compound	symmetry	functional	result
Y2RhSn	P4/mmm	DFT-r2SCAN	electric field gradient Vzz at Y -1.24 ×10²¹ V/m²; EFG asymmetry parameter η at the Y site 0.00; electric field gradient Vzz at Rh 2.55 ×10²¹ V/m²; EFG asymmetry parameter η at the Rh site 0.00; electric field gradient Vzz at Sn -16.9 ×10²¹ V/m²; EFG asymmetry parameter η at the Sn site 0.00
Li3MnV(PO4)2F2	P-1	r²SCAN+U	electric field gradient Vzz at Mn 3.89 ×10²¹ V/m²; EFG asymmetry parameter η at the Mn site 0.55; Mn NQCC (absolute value) 31.0 MHz; Mn NQR frequency ν_NQR (highest line) 8.83 MHz; electric field gradient Vzz at V 6.55 ×10²¹ V/m²; EFG asymmetry parameter η at the V site 1
KTlGeTe2S	C2/m	r²SCAN+rVV10	electric field gradient Vzz at K 1.23 ×10²¹ V/m²; EFG asymmetry parameter η at the K site 0.34; K NQCC (absolute value) 1.80 MHz; K NQR frequency ν_NQR (highest line) 0.914 MHz; electric field gradient Vzz at Tl 5.05 ×10²¹ V/m²; EFG asymmetry parameter η at the Tl site 0.93
NiIrCuGa	Pmmm	DFT-r2SCAN	electric field gradient Vzz at Ni -2.50 ×10²¹ V/m²; EFG asymmetry parameter η at the Ni site 0.46; Ni NQCC (absolute value) 9.80 MHz; Ni NQR frequency ν_NQR (highest line) 5.07 MHz; electric field gradient Vzz at Cu -2.41 ×10²¹ V/m²; EFG asymmetry parameter η at the Cu site 0.72